Simulation summary

Crystal & Symmetry & Case & Method & Remark & Result \\
\hline
monoclinic zirconia & - & (Ge_Zr–Ti_Zr) defect complex, charge +1, spin 1/2, about C1 symmetry, nucleus: Ti with 7 O at 1.84 to 2.44 Å, part of the defect, 2.02 Å from the atom with the most spin & DD-PBE0 on HSE06 geometries & transition-metal guests' couplings missed their lab check; a lower, rearranged state exists & ⁴⁷Ti isotropic hyperfine coupling constant 4.02 MHz; axial component of the ⁴⁷Ti hyperfine tensor, (A∥ − a_iso)/2 -0.30 MHz \\
beta-Ga2O3 & C2/m & F on O's site next to Ti on Ga's site, charge +1, spin 1/2, on the O site with 3 Ga at a mean 1.91 Å and the Ga site with 6 O at a mean 2.00 Å, about C1 symmetry, nucleus: Ti with 5 O at 1.95 to 2.14 Å and 1 F at 2.14 Å, part of the defect and with the most spin & PBEsol on HSE06 geometries & transition-metal guests' couplings missed their lab check; much of the isotropic part may be the PAW potential's error; the orbital term is left out, and may be large & ⁴⁷Ti isotropic hyperfine coupling constant 28.0 MHz \\
anatase titanium dioxide & I41/amd & (Al_Ti–F_O) defect complex, charge +1, spin 1/2, about C1 symmetry, nucleus: Ti with 6 O at 1.88 to 2.28 Å, 2.28 Å from the atom with the most spin & r2SCAN on HSE06 geometries & a lower, rearranged state exists; in a test radical the isotropic part was over 25% off the all-electron value & ⁴⁷Ti isotropic hyperfine coupling constant 2.53 MHz; axial component of the ⁴⁷Ti hyperfine tensor, (A∥ − a_iso)/2 -0.08 MHz \\
ferroelectric orthorhombic hafnium oxide & - & (Ti_Hf–Zr_Hf) defect complex, charge +1, spin 1/2, about C1 symmetry, nucleus: Ti with 7 O at 1.88 to 2.27 Å, part of the defect, 2.15 Å from the atom with the most spin & r2SCAN on HSE06 geometries & transition-metal guests' couplings missed their lab check; a lower, rearranged state exists; much of the isotropic part may be the PAW potential's error; the electron may be partly the host's own; the orbital term is left out, and may be large; in a test radical the isotropic part was over 25% off the all-electron value & ⁴⁷Ti isotropic hyperfine coupling constant 5.22 MHz \\
ordered Hf0.5Zr0.5O2 & Pc & (Ti_Hf–Y_Hf) defect complex, polar orthorhombic phase, Hf and Zr in alternate (001) planes, charge 0, spin 1/2, about C1 symmetry, nucleus: Ti with 7 O at 1.87 to 2.35 Å, part of the defect, 2.14 Å from the atom with the most spin & DFT-HSE06 & transition-metal guests' couplings missed their lab check; a lower, rearranged state exists; much of the isotropic part may be the PAW potential's error; the orbital term is left out, and may be large & ⁴⁷Ti isotropic hyperfine coupling constant 3.41 MHz \\
antiferrodistortive strontium titanate & - & Ir_Ti, charge 0, spin 1/2, about C1 symmetry, nucleus: Ti with 6 O at 1.88 to 2.03 Å, 3.91 Å from the atom with the most spin, mean of 2 alike & DFT-HSE06 & hardly checked against measurements for such a metal; some of the distortion may be the host's own & ⁴⁷Ti isotropic hyperfine coupling constant 0.87 MHz; axial component of the ⁴⁷Ti hyperfine tensor, (A∥ − a_iso)/2 0.09 MHz \\
alpha-quartz germanium dioxide & P3121 & Ti_Ge, charge +1, spin 1/2, about C1 symmetry, nucleus: Ti with 4 O at 1.76 to 1.99 Å, part of the defect, 1.99 Å from the atom with the most spin & r2SCAN on HSE06 geometries & transition-metal guests' couplings missed their lab check; a lower, rearranged state exists; much of the isotropic part may be the PAW potential's error; the orbital term is left out, and may be large; in a test radical the isotropic part was over 25% off the all-electron value & ⁴⁷Ti isotropic hyperfine coupling constant 9.16 MHz \\
4H-silicon carbide & - & (Ti_Si–O_i) defect complex, 4H polytype, charge -1, spin 1/2, on the quasi-cubic site of Si, about Cs symmetry, nucleus: Ti with 1 O at 1.95 Å and 4 C at 2.03 to 2.08 Å, part of the defect and with the most spin & r2SCAN on HSE06 geometries & transition-metal guests' couplings missed their lab check; this charge is never the stable one; sensitive to the k-mesh; much of the isotropic part may be the PAW potential's error; rough, as it's sensitive to the k-mesh; the orbital term is left out, and may be large; in a test radical the isotropic part was over 25% off the all-electron value & ⁴⁷Ti isotropic hyperfine coupling constant 0.81 MHz \\
w-aluminum nitride & - & (Be_Al–Ti_Al) defect complex, charge +1, spin 1/2, about Cs symmetry, nucleus: Ti with 4 N at 1.91 Å, part of the defect, 5.0 Å from the atom with the most spin & DFT-HSE06 & transition-metal guests' couplings missed their lab check & ⁴⁷Ti isotropic hyperfine coupling constant -1.89 MHz; axial component of the ⁴⁷Ti hyperfine tensor, (A∥ − a_iso)/2 -0.14 MHz \\